Simulation summary

rutile titanium dioxide, -3% biaxial strain in (001), no Poisson relaxation by GFN1-xTB (tight binding) -> E_strain 17.93 meV per atom, average in-plane stress (tensile positive) -11.32 GPa
Hg2AsI (P3m1) by PBEsol -> mean density of states in a window of roughly ±0.2 eV centred on EF 0.298 states/eV per atom, average electron speed at the Fermi level 6.616 10⁵ m/s
CsCl-type MgLi by PBEsol -> C44 29.23 GPa, Voigt-Reuss-Hill Poisson ratio ν_VRH 0.230, longitudinal sound speed in the polycrystalline material 6.141 km s⁻¹, aggregate shear-wave velocity VS 3.635 km s⁻¹, elastic-constant Debye temperature TD 442.4 K
ordered AlAs0.5Sb0.5 (No. 21), [100] axis strained uniaxially by -3% by PBEsol -> V/N 25.7 A^3/atom
akimotoite (MgSiO3) (R-3), +3% biaxial strain in the (0001) plane, other dimensions held by PBEsol -> wavenumber of the lowest-lying optical phonon at the Brillouin zone centre (negative if imaginary) 257.8 cm⁻¹
SrCaFeNbO6 (No. 216) by SCAN -> net magnetic moment μ 0.10 μ_B/atom
HfTiC2 (P4/mmm) by PBE -> bulk elastic modulus 240 GPa
Na2CuP (No. 63), [100] axis strained uniaxially by +2.4% by BLYP+D3 -> me* 0.25 m_e
Cs2LiGaCl6 (Fm-3m), at 4 GPa by PBE -> computed direct gap Eg,dir 2.603 eV
MoReSe4 (No. 187) by PBE+D3(BJ) -> mean density of states in a window of roughly ±0.2 eV centred on EF 0.566 states/eV per atom
Pb2SiN2Cl2 (No. 12) by PBE -> computed electronic band gap 2.54 eV
VW3 (No. 65), (001) plane strained biaxially by -0.5% by PBE -> mean density of states in a window of roughly ±0.2 eV centred on EF 0.482 states/eV per atom, E_strain 1.149 meV per atom, average in-plane stress (tensile positive) -2.532 GPa